Within r2SCAN+rVV10, the reaction N-H* + ZrCl4 → N-ZrCl3* + HCl (first ligand exchange) on Si(100)-(2×1), with one NH2 and one H on each dimer, and every NH2 on the same side of the row (1.18 nm² cell) is found to have a new Zr-N bond length in the product of 2.03 Å.

Within DFT (PBEsol), substitutional Mg on Al sites at the θ-CuAl2 (101)[010] symmetric tilt boundary (1.08 solute atoms per nm²) (remark: not checked against measurements; a lower structure of the clean boundary exists) is found to have a segregation energy at the most favorable site relative to the corresponding bulk CuAl2 site, negative if segregating of -0.27 eV.

Within ωB97X-D3(BJ), gaseous GeMe(CF3)⁺ (doublet, cation of: methyl(trifluoromethyl)germanium) is found to have a ZPE correction of 1.344 eV.

Within CCSD(T)//ωB97X-D3(BJ), MoOCl4 + N2H4 → Mo(NH2NH)(OH)Cl4 (addition, gas phase) (remark: not checked against measurements) is found to have a reaction enthalpy ΔH_r (298 K) of -20.4 kJ/mol.

The reaction Hf* + 4 Cl* + THF(g) → Hf vacancy + HfCl4(THF)(g) at a top Hf atom (originally bonded to 4 O and 3 Cl) on chlorine-terminated m-HfO2(-111) with a Cl surface density of 9.2 nm⁻² (1.31 nm² cell) was studied in ωB97M-V//r2SCAN+rVV10 (remark: not checked against measurements; includes the strain of a crowded layer; may include a rearrangement of the surface), where its ΔE_overall per atom removed equals 0.74 eV.

Within ωB97M-V/SMD//B3LYP-D4, the aqueous cleavage of the Sn-O bond of Sn(OH)3-OGa(OH)2(H2O) (a cluster model of an oxide of In, Ga, Zn or Sn, such as IGZO or ITO) by oxalic acid (3 further explicit waters, etchant at 1 mol/L, a path on which the metal first binds the new group) (remark: this method missed its lab check; the metal has fewer neighbors than in many solids, so may react far more easily than its film; the metal may hold too few waters; ωB97M-V's barriers on metals are below measured ones; forms with a further bridge, which can be much lower, were left out) is found to have a maximum Gibbs energy rise from the reactants or any minimum to a later transition state at 25 °C of 56.0 kJ/mol and a log10 of the Eyring rate constant per bond (s⁻¹) at 25 °C and 1 M etchant of 3.0.

Within PW6B95-D3(BJ)//ωB97X-D3(BJ), the reactant complex of the gas-phase ligand exchange IrCp(CO)2 + AlCl3 → IrCl(CO)2 + AlCpCl2 (singlet) (remark: not checked against measurements) is found to have a relative enthalpy at 298 K (vs. separated reactants) of -126.7 kJ/mol.

the aqueous cleavage of the Si-C bond of Si(OH)3-CH2Cl (a cluster model of a low-k film, as made or after a plasma) by water (3 further explicit waters, in pure water, an alternative to the lowest path found, associative path) was studied in ωB97M-V/C-PCM//B3LYP-D4 (remark: this method missed its lab check), where its maximum Gibbs energy rise from the reactants or any minimum to a later transition state at 25 °C equals 176.2 kJ/mol.

interstitial H near the interface of Si3N4 on Si(001) (0.5 Å into the Si from interface 1, bonded to 1 N at charge +1, bonded to 1 Si at charge -1) was studied in TASK (remark: one site in one model; shallow levels aren't counted; its depth differs with its charge), where its most stable defect charge state with the Fermi energy at the top of the silicon valence band equals 1 e and its q at E_F = E_CBM of Si equals -1 e.

CH3CH(CH3)NCH* dissociation into CH3CH(CH3)N* and CH* on the Al/Ni-terminated NiAl(110) surface was studied in r2SCAN+rVV10//rev-vdW-DF2 (remark: the same calculation in rev-vdW-DF2 missed its lab check), where its E_a from the adsorbed reactant equals 1.08 eV.

Within ωB97M-V/SMD//B3LYP-D4, the wet-etch step in which aqueous HF2⁻ and NH4⁺ together break the Si-O bond of the SiO2 model Si(OH)2F-OSi(OH)3 (3 further explicit waters, etchant at 1 mol/L, its parts already together, associative path) (remark: this method missed its lab check) is found to have a ΔE_el(separated reactants → reactant complex) of -66.2 kJ/mol, a TS1 electronic energy relative to the free reactants (Si-F bond forms) of -57.4 kJ/mol, a ΔE_elec of the first intermediate (adduct) vs. separated reactants of -81.6 kJ/mol, a ΔE_elec of transition state TS2 (2-fold H transfer) vs. separated reactants of -40.2 kJ/mol, an electronic energy of the second reaction intermediate (adduct) measured from the reactants at infinite separation of -47.2 kJ/mol and an E_elec(TS3, Si–O cleavage) − ΣE_elec(isolated reactants) of -42.8 kJ/mol.

Within transition-state theory on r2SCAN+rVV10, tricarbonyl(trimethylenemethane)ruthenium adsorbed on a full inhibitor layer of butyltrihydroxysilane (bound by Si(nBu)(OH)3 + H* → SiC4H11O2* + H2O; 2.8 per nm²), less one molecule per cell, on amorphous SiO2 film surface with an areal OH density of 4.1/nm² (1.45 nm² cell) (remark: not checked against measurements; one patch of a glass that a learned potential made; the slab has a lower form; with estimated vibrations) is found to have an Arrhenius activation energy E_a,des for desorption of the intact molecule, T = 250 °C of 0.54 eV, a log₁₀ of the Arrhenius prefactor for desorption of the intact molecule, in s⁻¹, at 250 °C of 17.6, a base-10 logarithm of the rate constant for desorption of the intact molecule in s⁻¹ at 150 °C of 11.0 and a base-10 logarithm of the rate constant for desorption of the intact molecule in s⁻¹ at 250 °C of 12.3.